Computed values

## orthorhombic CdSSeZn (space group Pmm2)
DFT-LDA results
shear modulus (Hill average): 23.93 GPa
Young's modulus (Hill average): 64.29 GPa
Poisson's ratio (Hill average): 0.344
longitudinal speed of sound in a polycrystal: 4.381 km/s
transverse speed of sound in a polycrystal: 2.139 km/s

## monoclinic AlBIn₂N₄ (space group Cm)
HSE06@PBE results
calculated smallest direct gap: 1.803 eV

## monoclinic CSi₄ (space group Cm), biaxial ε∥ = +0.5%, (0001) plane
r²SCAN results
lattice constant a: 6.148 Å
lattice constant b: 3.546 Å
lattice constant c: 14.87 Å
density: 2.573 g/cm³
mean distance to the nearest neighbour: 2.096 Å
shortest distance from C to its first shell of neighbours: 1.883 Å

## Cl₂HfN₂Zr, two-dimensional crystal
GGA-PBEsol results
calculated band gap: 2.07 eV

## trigonal AlAs₂Ga (space group P3m1), biaxial ε∥ = +2.4%, (0001) plane
GGA-PBE results
volume: 24.6 Å³ per atom

## tetragonal Bi₂Mg₄P₂Pb (space group P4/mmm)
GGA-PBEsol results
volume: 27.2 Å³ per atom

## rhombohedral AlGaP₂ (space group R3m), in the unit cell of GaAlAs₂
r²SCAN results
mean distance to the nearest neighbour: 2.455 Å
mean distance from the P site to its 4 nearest neighbours: 2.457 Å

## L12 Cu₃Pd
r2SCAN+rVV10 results
calculated band gap: 0.00 eV
experiment: Cu3Pd (Fm-3m): band gap 0 eV (a metal, no gap)

## trigonal Se₄Te₂Ti₃ (space group P3̄m1), in the unit cell of Hf₃Se₄Te₂
PBE+D3(BJ) results
calculated band gap: 0.00 eV

## monoclinic MoNbPt₂ (space group Pm)
r²SCAN results
lattice constant a: 5.640 Å
lattice constant b: 4.555 Å
lattice constant c: 5.659 Å
density: 15.23 g/cm³
mean distance to the nearest neighbour: 2.760 Å
β of the conventional cell: 119.7 °

## sinoite (disilicon dinitride oxide), +2.4% equibiaxial strain in (010), other strain components zero
PBE0@PBE results
calculated band gap: 6.77 eV

## tetragonal TiW (space group P4/mmm)
AM05 results
density of states within about 0.2 eV of the Fermi level: 1.263 states/eV per atom
mean Fermi velocity: 3.702 10⁵ m/s
largest spin moment on one atom: 0.000 μB